- a-InGaZnO4 (low density, 4.75 g/cc), O atom (bonded to 1 In and 2 Ga; 2.45 Å from the defect) at an O vacancy (charge +2; the missing O was bonded to 3 In; nearest metals In at 2.2 Å, In at 2.3 Å, In at 2.6 Å, Ga at 3.3 Å and Zn at 3.7 Å): r2SCAN meta-GGA (remark: such values missed their lab check; a learned potential made the glass; includes a lasting rearrangement of the glass) ¹⁷O QCC (C_Q) 3.00 MHz, EFG tensor asymmetry 0.59